According to PET-OMat-S (machine-learned potential), δ-SnAu (ε_biax = +1.2% in the (0001) plane) has an energy relative to the unstrained cell of 2.071 meV/atom and a mean in-plane stress, positive in tension of 1.176 GPa.
According to MACE-MPA-0 (machine-learned potential), FeMnB2 (Amm2) (ε_biax = +1.5% in the (001) plane) has an energy relative to the unstrained cell of 4.493 meV/atom and a mean in-plane stress, positive in tension of 5.928 GPa.
According to GFN1-xTB (tight binding), InAl4PAs4 (R3m) (+3% biaxial strain in the (0001) plane, other dimensions held) has an energy relative to the unstrained cell of 16.99 meV/atom and a mean in-plane stress, positive in tension of 3.765 GPa.
At the MACE-MPA-0 (machine-learned potential) level, AlNi6Zr (P4/mmm) (ε_biax = +1.5% in the (110) plane) shows an energy relative to the unstrained cell of 5.355 meV/atom and a mean in-plane stress, positive in tension of 4.599 GPa.
According to PBEsol, Al2BPAs2 (P3m1) (ε_biax = +0.5% in the (0001) plane) has an energy relative to the unstrained cell of 0.473 meV/atom and a mean in-plane stress, positive in tension of 0.824 GPa.
According to vdW-DF2, Mg3Hf2TiIr3Ga3 (Imm2) (+2.4% biaxial strain in the (001) plane) has an energy relative to the unstrained cell of 1.701 meV/atom and a mean in-plane stress, positive in tension of 0.814 GPa.
According to TM, MgCu2SiS4 (Pmn21) (+1% biaxial strain in the (001) plane) (remark: doubtful: the cell may not be fully relaxed) has an energy relative to the unstrained cell of 0.921 meV/atom and a mean in-plane stress, positive in tension of 1.170 GPa.
At the PET-MAD-S 1.6 (machine-learned potential) level, Ruddlesden-Popper SnBa2O4 (I4/mmm) (under uniaxial strain of +4.5% in the [100] direction, other dimensions fixed) shows an energy relative to the unstrained cell of 17.52 meV/atom and a uniaxial stress, positive in tension of 7.030 GPa.
According to r2SCAN, Ruddlesden-Popper Ba2ZrO4 (I4/mmm) (+6.75% shear strain between [110] and [001]) has an energy relative to the unstrained cell of 11.09 meV/atom and a shear stress of 3.140 GPa.
According to r2SCAN, Al2Sr3As3P (C2) (under uniaxial strain of +2.4% in the [100] direction) has an energy relative to the unstrained cell of 3.686 meV/atom and a uniaxial stress, positive in tension of 1.822 GPa.
At the PBEsol level, Al4InAs2Sb3 (Cm) (under uniaxial strain of +1% in the [010] direction) shows an energy relative to the unstrained cell of 0.666 meV/atom and a uniaxial stress, positive in tension of 0.778 GPa.
At the r2SCAN level, MoSi2-type AlAu2 (I4/mmm) (ε_biax = +3% in the (110) plane) (remark: doubtful) shows an energy relative to the unstrained cell of 12.96 meV/atom.
At the r2SCAN level, Al2BAs3 (Imm2) (-0.5% biaxial strain in the (100) plane) shows an energy relative to the unstrained cell of 0.671 meV/atom and a mean in-plane stress, positive in tension of -1.108 GPa.
At the AM05 level, cubic K2CsSb ((001) plane strained biaxially by -3%, remaining dimensions unchanged) shows an energy relative to the unstrained cell of 7.380 meV/atom and a mean in-plane stress, positive in tension of -1.015 GPa.
At the LDA level, 15R-ZnS ((0001) plane strained biaxially by +4.5%, remaining dimensions unchanged) shows an energy relative to the unstrained cell of 43.59 meV/atom and a mean in-plane stress, positive in tension of 7.509 GPa.
According to r2SCAN+D3(BJ), CaCdAsH (P63mc) (+1% uniaxial strain along [11-20]) has an energy relative to the unstrained cell of 0.537 meV/atom and a uniaxial stress, positive in tension of 0.868 GPa.
At the SevenNet-0 (machine-learned potential) level, SnHfO4 (Cmmm) ((001) plane strained biaxially by +1%, remaining dimensions unchanged) shows an energy relative to the unstrained cell of 2.937 meV/atom and a mean in-plane stress, positive in tension of 3.610 GPa.
At the LDA level, AlIn3As4 (P3m1) (ε_biax = +1.5% in the (0001) plane) shows an energy relative to the unstrained cell of 4.757 meV/atom and a mean in-plane stress, positive in tension of 1.911 GPa.
At the PET-MAD-S 1.6 (machine-learned potential) level, HgK2SiSe4 (I-42m) (under uniaxial strain of +1.2% in the [001] direction) shows an energy relative to the unstrained cell of 0.855 meV/atom and a uniaxial stress, positive in tension of 0.838 GPa.
At the r2SCAN level, SnGeO4 (Pmmm) (under uniaxial strain of +4.5% in the [100] direction, other dimensions fixed) shows an energy relative to the unstrained cell of 28.92 meV/atom and a uniaxial stress, positive in tension of 18.05 GPa.
According to r2SCAN, Al3PAs2 (Imm2) ((001) plane strained biaxially by +3%, remaining dimensions unchanged) has an energy relative to the unstrained cell of 21.33 meV/atom and a mean in-plane stress, positive in tension of 4.873 GPa.
According to TM, Al2GaScN4 (Cmmm) (under uniaxial strain of -1.5% in the [100] direction) has an energy relative to the unstrained cell of 2.785 meV/atom and a uniaxial stress, positive in tension of -6.154 GPa.
At the r2SCAN level, cubic BAs (F-43m) (under uniaxial strain of -0.8% in the [110] direction) shows an energy relative to the unstrained cell of 0.920 meV/atom and a uniaxial stress, positive in tension of -2.628 GPa.
According to MEAM (force field), L1₁-ordered CuPt (ε_biax = +4.5% in the (11-20) plane) has an energy relative to the unstrained cell of 42.05 meV/atom and a mean in-plane stress, positive in tension of 10.34 GPa.
According to PBEsol, HgF2 (Pnma) (+1% uniaxial strain along [100]) has an energy relative to the unstrained cell of 0.227 meV/atom and a uniaxial stress, positive in tension of 0.546 GPa.
According to SevenNet-0 (machine-learned potential), Cd4MgO5 (I4/m) (ε_biax = -2% in the (100) plane) has an energy relative to the unstrained cell of 5.759 meV/atom and a mean in-plane stress, positive in tension of -3.635 GPa.
According to PET-OMAD-S+D3(BJ) (machine-learned potential), InGaSSe (P3m1) (-1.5% biaxial strain in the (0001) plane) has an energy relative to the unstrained cell of 3.649 meV/atom and a mean in-plane stress, positive in tension of -1.705 GPa.
According to r2SCAN, CuLu3O6 (P-1) (under uniaxial strain of +3% in the [100] direction) has an energy relative to the unstrained cell of 5.726 meV/atom and a uniaxial stress, positive in tension of 4.913 GPa.
According to r2SCAN, Sn2SrBaN4 (I-4) (under uniaxial strain of +1% in the [110] direction, other dimensions fixed) has an energy relative to the unstrained cell of 0.820 meV/atom and a uniaxial stress, positive in tension of 1.472 GPa.
At the PET-OMAD-S (machine-learned potential) level, NaCl-type MgSe (under uniaxial strain of -3% in the [111] direction) shows an energy relative to the unstrained cell of 5.764 meV/atom and a uniaxial stress, positive in tension of -3.025 GPa.
According to PBEsol, ZnBeTe2 (Pmn21) (under uniaxial strain of -1.2% in the [001] direction) has an energy relative to the unstrained cell of 0.635 meV/atom and a uniaxial stress, positive in tension of -0.675 GPa.
According to r2SCAN, VInO4-V (ε_biax = -1.5% in the (001) plane) has an energy relative to the unstrained cell of 4.568 meV/atom and a mean in-plane stress, positive in tension of -4.530 GPa.